Calculated properties

Within DFT-r2SCAN, the (110) surface of Cu8Sn3AsS12 [P1] is found to have a surface energy γ of 0.4 J/m2.
Within r²SCAN+U, the Mn3 O6 Te1 (112̄0) surface [R3̄] (remark: perhaps lowered by a distortion) is found to have a surface energy γ of 1.0 J/m2.
the Ca2 Ga1 N1 Sn1 (100) surface [P2₁/m] was studied in DFT-r2SCAN, where its surface energy γ equals 0.8 J/m2.
Within r²SCAN+D4, the I2 Te2 V1 (201̄) surface [C2/m] (remark: perhaps lowered by a distortion) is found to have a surface energy γ of 0.2 J/m2.